First-principles data

Formula	System	Theory	Remark	Result
monoclinic HfO2	P dopant on an O site, charge 0, spin 1/2, on the O site with 3 Hf at a mean 2.08 Å, about C1 symmetry, nucleus: O with 4 Hf at 2.14 to 2.31 Å, 2.98 Å from the atom with the most spin	HSE06	this charge is never the stable one	isotropic ¹⁷O hyperfine coupling a -14.1 MHz; axial ¹⁷O hyperfine coupling b (A∥ = a + 2b) -3.41 MHz; quadrupole coupling eQVzz/h of ¹⁷O -0.97 MHz; field-gradient asymmetry η 0.54; net spin on the atom (in its Voronoi cell) 0.026 electrons; net s spin on the atom (in its PAW sphere) 0.002 electrons
alpha-quartz SiO2	C–C complex (C_O–C_Si), charge +1, spin 1/2, about C1 symmetry, nucleus: O with 2 Si at 1.60 to 1.62 Å, 2.79 Å from the atom with the most spin	DD-PBE0 on HSE06 geometries	-	isotropic ¹⁷O hyperfine coupling a -3.35 MHz; axial ¹⁷O hyperfine coupling b (A∥ = a + 2b) -2.43 MHz; quadrupole coupling eQVzz/h of ¹⁷O -5.02 MHz; net spin on the atom (in its Voronoi cell) 0.012 electrons